DFT results

Mg on the Al site complexed with Ga on the Al site in theta-Al₂O₃ (charge +1, spin 1, on the Al site with 4 O at a mean 1.77 Å and the Al site with 6 O at a mean 1.93 Å, about C1 symmetry, nucleus: O with 2 Al at 1.83 to 1.97 Å and 1 Mg at 2.10 Å, 3.18 Å from the atom with the most spin) was studied in HSE06, where its oxygen-17 hyperfine interaction tensor eigenvalue closest to zero equals 35.2 MHz, its ¹⁷O A-tensor eigenvalue of intermediate magnitude equals 35.8 MHz, its largest-magnitude principal value of the ¹⁷O hyperfine tensor equals -147 MHz and its core-polarization contribution to the ¹⁷O isotropic hyperfine coupling constant equals 51.0 MHz.